Simulation summary

Calculations on AlZnPSe in Pmc2$_{1}$, no. 26 with a fit to the RPA's screening (on r2SCAN's bands) yield an inverse range of the screening of 1.21 Å⁻¹.
Calculations on B2 PdZn in Pm-3m with r²SCAN yield a density of 10.25 g/cm³, a cohesive energy of 3.37 eV/atom and a states at Fermi level of 0.39 per eV per atom.